Calculated properties

compound  space group  theory  result
LuTc4Ge2  Cmmm  DFT-r2SCAN  formation energy from the elements -0.38 eV/atom
monoclinic Na$_{5}$SrNbP$_{4}$  Cc  DFT-r2SCAN  average Bader charge of Na 0.82 e; average Bader charge of Sr 1.41 e; average Bader charge of Nb 1.40 e; average Bader charge of P -1.73 e